Formula & System & Functional & Remark & Result \\
\hline
Ge(100)-(2×1), with one OH and one H on each dimer, and every OH on the same side of the row & band of the O-H stretch of OH bonded to Ge (2 modes per cell) at the reacting site after the step O-H* + MoO2Cl2 → O-MoO2Cl* + HCl, 1.3 nm² cell & PBEsol & not checked against measurements; the product may have lower forms & integrated IR absorption intensity per cell, polarised along the surface normal 53 km/mol \\
(101)-oriented α-cristobalite SiO$_{2}$ with 2.4 O–TMS and 2.4 OH surface groups per 100 Å² & band of the bend of OH bonded to Si (mixed with the rock of CH3 bonded to Si; Si-O stretch of OH bonded to Si; 2 modes per cell), 1.6 nm² supercell & PBEsol & not checked against measurements; one of several forms of this termination; less sure, as it couples to atoms that were held; rough, from few k-points & IR band intensity per simulation cell (sum over both field directions parallel to the surface) 120 km/mol \\
otherwise H-terminated Si(110) & band of the Si-H stretch of SiH bonded to three Si (2 modes per cell) at the reacting site before the step PH3(g) → PH2* + H* (at two bonded surface atoms (bare Si and bare Si)), 1.3 nm² supercell & rev-vdW-DF2 & not checked against measurements & integrated IR absorption intensity per cell, polarised along the surface normal 20 km/mol \\
β-Si3N4(0001) with 6.0 NH2 and 6.0 NH per nm² & band of the Si-N stretch of NH2 bonded to Si (mixed with the motion of the slab's own bonds; 4 modes per cell) at the reacting site before the step N-H* + MoF6 → N-MoF5* + HF, 1.5 nm² cell & r²SCAN+rVV10 & not checked against measurements & integrated IR absorption intensity per cell, polarised along the surface normal 67 km/mol \\
hydroxylated MgO(111), with 13.1 bridging OH per nm² & band of the bend of OH bonded to three Mg (the lower in wavenumber of 2 such; 2 modes per cell) at the reacting site after the step O-H* + HfCl4 → O-HfCl3* + HCl, 0.9 nm² supercell & PBEsol & not checked against measurements; the product may have lower forms; less sure, as it couples to atoms that were held & integrated IR absorption intensity per cell, polarised along the surface normal 20 km/mol \\
hydroxylated m-HfO$_{2}$(001) with 7.6 bridging OH/nm² & band of the skeletal bend at Hf bonded to three Cl and three O (mixed with the bend of OH bonded to three Hf; antisymmetric Hf-O stretch of O bonded to three Hf; one mode per cell) at the reacting site after the step O-H* + HfCl4 → O-HfCl3* + HCl, 1.1 nm² supercell & rev-vdW-DF2 & not checked against measurements; the product may have lower forms; less sure, as it couples to atoms that were held & integrated IR absorption intensity per cell, polarised along the surface normal 9.0 km/mol \\
hydroxylated α-Al$_{2}$O$_{3}$(0001) surface with 15.3 bridging OH groups per nm² & band of the rock of CH3 bonded to Si (mixed with the bend of OH bonded to two Al; the 2nd highest in wavenumber of 3 such; 2 modes per cell) at the reacting site after the step O-H* + SiMe3Cl → O-SiMe3* + HCl, 1.4 nm² supercell & PBEsol & not checked against measurements; the product may have lower forms & integrated IR absorption intensity per cell, polarised along the surface normal 3.0 km/mol \\
NH$_{2}$/H-terminated AlN(10$\bar{1}$0) (one NH$_{2}$ on each surface Al, one H on each surface N) & band of the N-C stretch of CH3 bonded to N (mixed with the N-C stretch of CH2 bonded to C and N; skeletal bend at Hf bonded to five N; the highest in wavenumber of 3 such; one mode per cell) at the reacting site after the step N-H* + Hf(NEtMe)4 → N-Hf(NEtMe)3* + HNEtMe, 0.9 nm² supercell & PBEsol & not checked against measurements; the product may have lower forms; rough, from few k-points & IR band intensity per simulation cell (sum over both field directions parallel to the surface) 74 km/mol \\
GaN(0001), with NH2 on three in four of the top Ga atoms and NH3 on the rest & band of the N-H stretch of hydrogen-bonded NH3 bonded to Ga (mixed with the N-H stretch of hydrogen-bonded NH2 bonded to Ga; the highest in wavenumber of 3 such; 3 modes per cell), 1.0 nm² cell & rev-vdW-DF2 & not checked against measurements; the slab has an unscreened polarization field & integrated IR absorption intensity per cell, polarised along the surface normal 0.5 km/mol \\